First-principles data

r²SCAN run on Mn3Ni4Ge4 in Immm finished: resistivity × MFP, worst axis = 19.5 ×10⁻¹⁶ Ω m², current spin polarisation P = 56 %
r²SCAN run on Y2PdPt9 in P4/mmm finished: resistivity × MFP, worst axis = 22.6 ×10⁻¹⁶ Ω m²
r²SCAN run on SrAu2Al in Pnma finished: resistivity × MFP, worst axis = 45.8 ×10⁻¹⁶ Ω m²
r²SCAN run on Ru2RhAl3 in Cmmm finished: resistivity × MFP, worst axis = 10.5 ×10⁻¹⁶ Ω m²
r²SCAN run on Sr2Ni5B4 in C2/m finished: resistivity × MFP, worst axis = 43.7 ×10⁻¹⁶ Ω m²
r²SCAN run on CaMg14Bi in Amm2 finished: resistivity × MFP, worst axis = 23.2 ×10⁻¹⁶ Ω m²
r²SCAN run on rutile-type RuO2 finished: resistivity × MFP, worst axis = 20.5 ×10⁻¹⁶ Ω m²
r²SCAN run on Y3Pd4Si4 in Immm finished: resistivity × MFP, worst axis = 24.2 ×10⁻¹⁶ Ω m²